Calculated properties

hexagonal BiAg2Na in P6/mmm / r²SCAN / volume 33.8 Å³ per atom
orthorhombic FeBeNa2F6 in Immm / r2SCAN+U / volume 10.8 Å³ per atom